Computed values

formula; symmetry; case; method; remark; result
•In≡As2O dangling bond with an added F, near the Al2O3/InAs(001) interface with In termination; -; 0.5 Å into the InAs from interface 2, the lower cation-terminated (001) face of InAs against Al2O3; HISS; "one site in one model; the site was built around H, so may be tight; a lower structure may be missing; the passivant also bonds to other atoms; includes a wider rearrangement of the stack; not checked against measurements"; binding energy (positive if bound) relative to a free F atom (charge 0 before and after) 5.15 eV
m-hafnium dioxide; -; Ca–vacancy defect pair (Ca_{Hf}–V_{O}), on the O site with 3 Hf neighbours at a mean 2.08 Å, net spin 0 μB at charge +2 and 1 μB at charge +1, in a metastable form at charge +2; HSE06 + one-dimensional multiphonon theory; "may be a broken-symmetry spin state; one charge is never the lowest (negative U); the host also self-traps holes; from an extrapolated curve; such values missed their lab check badly, and real capture can be far faster"; "direct multiphonon capture cross-section at 300 K (hole capture at charge +1) 4.6e-19 cm²; direct multiphonon capture cross-section at 150 K (hole capture at charge +1) 2.8e-21 cm²; direct multiphonon capture cross-section at 450 K (hole capture at charge +1) 4.8e-18 cm²; direct multiphonon capture coefficient at 300 K (hole capture at charge +1) 3.1e-12 cm³/s; activation energy of the capture cross-section near 300 K (hole capture at charge +1) 0.17 eV"
O_i near Al2O3/Ga-terminated GaAs(001); -; 0.7 Å into the GaAs from interface 2, the lower cation-terminated (001) face of GaAs against Al2O3, bonded to 4 Al at charge 0, bonded to 2 Al at charge -2, Fermi level at the VBM of GaAs, against O2 molecules; HISS; "one site in one model; its depth differs with its charge; not checked against measurements"; formation energy (charge -2) 0.13 eV
Al(dmap)(CH3)2 adsorbed on Al-terminated Ni2Al3(10-11); -; dmap: 1-dimethylamino-2-propoxide; r2SCAN+rVV10//rev-vdW-DF2; the same calculation in rev-vdW-DF2 missed its lab check on binding energies; "harmonic free energy of adsorption at 10 Pa (200 °C) -0.20 eV; harmonic free energy of adsorption at 10 Pa (300 °C) 0.08 eV; harmonic free energy of adsorption at 10 Pa (400 °C) 0.37 eV"
the reactant complex of the gas-phase reaction MoO2Br2 + Si(NH2)(OSiH3)3 → MoO(OSi(OSiH3)3)(NH2)Br2; -; "singlet; second reactant: a molecular model of an amino group on oxide; surface modeled: silicon oxynitride"; ωB97X-D3(BJ); -; "entropy at 298 K and 1 bar relative to the separated reactants -241.6 J/(mol K); Mo-O distance (additional bond between the two reactants) 2.45 Å; Mo-O Mayer bond order (additional bond between the two reactants) 0.15; total Hirshfeld charge on the first reactant's atoms -0.13 e"
CH3C(CH)OH(ads) → CH3C(C)OH(ads) + H(ads) on the Ir(100) surface; -; -; rev-vdW-DF2; not checked against measurements; reaction energy (each species adsorbed separately) -0.54 eV
bare GaAs(110) surface; -; adsorbed product of the step NH3 → NH2* + H* (NH3 dissociates at a bond to H), coverage 0.74 per nm²; r2SCAN on r2SCAN+rVV10 geometries; the product may have lower forms; shift of the vacuum level by the adsorbate (relative to the adsorbate-free surface) 0.04 eV
amorphous Al2SiO5; -; reaction Si-O + H2 → Si-H + H-O of one molecule with one Si-O bond, at one 1.57 Å bond picked for a low transition state, with the attacked Si bonded to 4 O, and the leaving O to 1 Si and 1 Al at an angle of 147° to the bond; transition-state theory on r2SCAN+rVV10; "not checked against measurements; a learned potential made the glass; other bonds change too; the search is unsure in glasses with a metal; the highest of 2 saddles; rough, as the saddle's unstable mode wasn't resolved; the attacked bond doesn't fully break; no tunnelling or back reaction"; "log10 of the rate constant in s⁻¹ (once the molecule is beside the bond, 400 °C) 1.9; log10 of the rate per bond in s⁻¹ (in equilibrium with the gas at 1 bar, 400 °C) -5.0; log10 of the rate constant in s⁻¹ (once the molecule is beside the bond, 900 °C) 6.1; log10 of the rate per bond in s⁻¹ (in equilibrium with the gas at 1 bar, 900 °C) -0.2"
gaseous MoO2EtCl; -; name: chloro(ethyl)dioxomolybdenum; binary-encounter-Bethe (BEB) theory on G0W0 levels//ωB97X-D3(BJ); not checked against measurements; "peak total electron-impact ionization cross section 16.4 Å²; electron energy at the peak of the ionization cross section 80 eV"
thermal ALD of Ru on Ru(10-11) from Ru(Me-amd)2(CO)2, then HCOOH; -; doses: 10 Pa for 2 s then 100 Pa for 10 s, with 5 s purges, Me-amd: N,N'-dimethylacetamidinate; a mean-field microkinetic model on rev-vdW-DF2 (worse than guessing on published processes); "this model missed its lab check; the precursor already loosens a ligand as it lands; the model has no sink for the precursor's carbon, so any that stays limits growth; no sign that the precursor is stable; rests on which adsorbates are assumed to crowd each other; the precursor may go on decomposing, so the real window may end far lower; the film may be impure"; highest temperature of the ALD window (scanned from 50 to 400 °C) 400 °C
reaction Rh(EtCp)(chd)* → Rh(chd)* + (EtCp)* on Rh(211) precovered with 11.2 H per nm²; -; 1.78 nm² cell, chd: 1,3-cyclohexadiene; optB88-vdW//rev-vdW-DF2; "the same calculation in rev-vdW-DF2 missed its lab check on clean surfaces' barriers; the saddle has no imaginary mode on a rigid slab; an earlier saddle may be higher; it binds differently on the clean surface; the clean surface's value is doubtful"; energy of the transition state less that on the clean surface, both relative to the gas 0.92 eV
amorphous Ga2O3; -; Ga atom (bonded to 4 O at 1.82 to 1.91 Å), defect-free, quenched sample 8; HSE06 on r2SCAN geometries; "such values missed their lab check; a learned potential made the glass"; quadrupole coupling C_Q of ⁷¹Ga 26.1 MHz
Si-site Ti substitution at the coincidence interface joining tetragonal WSi2(110) to Si-terminated 3C-SiC(111); -; one solute atom per 0.71 nm², matched at 4:9 surface cells, rotated by 0.2°, SiC strained by -1.7% and -2.5%; PBEsol; "the same calculation in r2SCAN missed its lab check; an idealized interface, with no sites tried inside the SiC; includes a transfer of charge that parted faces wouldn't have"; Rice-Wang change in the work of separation per solute atom (negative if embrittling) (solute on the SiC fracture surface) 2.06 eV
regular N atom near the interface of nitrided SiO2 on the polar faces of 4H-SiC; -; 1.0 Å into the 4H-SiC from interface 2, the C face, (000-1), of 4H-SiC against nitrided SiO2, total charge +1, reaction: H in a bond of the channel → H on the interface's N; r2SCAN; "one path at one site in one model; the reactants have a lower arrangement; only H's modes are counted; not checked against measurements"; "zero-point correction to the forward barrier (with hydrogen) -0.110 eV; zero-point correction to the forward barrier (with deuterium) -0.078 eV; zero-point correction to the reverse barrier (with hydrogen) -0.175 eV; zero-point correction to the reverse barrier (with deuterium) -0.124 eV; zero-point correction to the reaction energy (with hydrogen) 0.064 eV; zero-point correction to the reaction energy (with deuterium) 0.045 eV"
Si–O bond-breaking reaction with two HF in aqueous etching of SiO2, modeled by the Si(OSiH3)2(OH)-OH cluster; -; 3 further explicit waters, etchant at 1 mol/L, its parts already together, associative path; ωB97M-V/C-PCM//B3LYP-D4; "this method missed its lab check; the change with temperature is unreliable"; log10 of the Eyring rate per bond in s⁻¹ (80 °C, 1 mol/L of preassociated etchant) 0.7
α-quartz SiO2(0001) with 9.7 geminal silanols per nm², after replacing 9.7 OH per nm² by Cl; -; reaction OH(surface) + HCl(g) → Cl(surface) + H2O(g), 1.44 nm² cell; RPBE//r2SCAN+rVV10; "not checked against measurements; a rebuilt layer, which a real surface needn't reach"; "mean reaction energy (from zero up to this coverage) 0.37 eV; mean reaction energy (from 6.3 per nm² up to this coverage) 0.37 eV"
amorphous In-Ga mixed oxide with a molar In-to-Ga ratio of 1:2; -; "In atom (bonded to 5 O and 1 H; to 6 O without the defect; 1.97 Å from the defect) at interstitial H (charge -1; as H on metal; nearest metals In at 1.9 Å, In at 2.0 Å, Ga at 3.2 Å, Ga at 3.2 Å and In at 3.5 Å)"; HSE06 on r2SCAN geometries; "such values missed their lab check, which had only other elements; a learned potential made the glass; usually not the lowest form at this charge; includes a lasting rearrangement of the glass"; quadrupole coupling C_Q of ¹¹⁵In -140 MHz
a-SrTiO3; -; reaction Ti-O + NH3 → Ti-NH2 + H-O of one molecule with one Ti-O bond, at one 1.77 Å bond picked for a low transition state, with the attacked Ti bonded to 5 O, and the leaving O to 1 Ti and 3 Sr at angles of 91°, 100° and 147° to the bond; r2SCAN on r2SCAN+rVV10 geometries; "not checked against measurements; a learned potential made the glass; other bonds change too; the search is unsure in glasses with a metal"; energy of the molecule beside the bond before it reacts (relative to the free gas and the empty glass) 0.47 eV
Au(111) (clean); -; "band of the rock of CH3 bonded to Si (mixed with the antisymmetric Si-C stretch of CH3 bonded to Si; the 3rd highest in wavenumber of 3 such; 2 modes per cell) at the reacting site after the step SiMe3(NMe2) → SiMe3* + NMe2*, 1.2 nm² cell"; rev-vdW-DF2; "such values missed their lab check in r2SCAN+rVV10; the real surface's full reconstruction is left out; the product may have lower forms"; harmonic wavenumber (intensity-weighted mean) 664 cm-1
A-type lanthanum(III) oxide; -; S–vacancy defect pair (S_{O}–V_{O}), in the lowest form on its migration path; PBEsol; not checked against measurements; "relaxation volume (charge +2, Fermi level at the valence band top) 21.0 Å³; relaxation volume (charge +2, Fermi level at the conduction band bottom) 21.7 Å³"
dicopper oxide; No. 224; Na–H defect pair (Na_{Cu}–H_{i}), charge +1, C1 symmetry, local vibrational mode: the 3rd highest of 6, a bend or wag of H across its bond to O; r2SCAN; the structure may be metastable in r2SCAN; "harmonic wavenumber 750 cm-1; harmonic wavenumber (¹⁸O in place of ¹⁶O at an O 0.98 Å from the defect's H) 741 cm-1"
interstitial C near the interface of amorphous HfO2 on amorphous InGaZn4O7; -; 6.0 Å into the amorphous InGaZn4O7 from interface 2, bonded to 3 O at charge +4, Fermi level at the VBM of amorphous InGaZn4O7, against graphite; HISS; "one site in one model; includes a wider rearrangement of the stack; not converged with the cell's size; not checked against measurements"; formation energy (charge +4) -11.12 eV
rutile titania; No. 136; vanadium replacing Ti, net spin 1 μB at charge 0 and 2 μB at charge -1; HISS; "depends on the cell's size; this method missed its lab check"; "transition level above valence band (0/-1) 2.29 eV; transition level below conduction band (0/-1) 1.86 eV"
Si2N2O; Cmc21; Cr on Si's site, charge -1, spin 3/2, about C1 symmetry, nucleus: Si with 1 O at 1.64 Å and 3 N at 1.69 to 1.74 Å, 2.99 Å from the atom with the most spin; DD-PBE0 on HSE06 geometries; -; net spin on the atom (in its Voronoi cell) 0.008 electrons